First-principles data

NaCoCl₃ in Cmcm (+0.8% equibiaxial strain in (001)) was studied in PBEsol, where its maximum atom-resolved spin moment equals 2.466 Bohr magnetons.
Within PBEsol, Zn₃Al₂Ge₃N₈ in Pm (uniaxial strain ε = -2.4% along [100]) is found to have an electronic density of states near the Fermi level (within about 0.4 eV) of 0.140 states/eV per atom, an E_strain of 3.536 meV atom⁻¹ and a uniaxial stress (tension positive) of -3.859 GPa.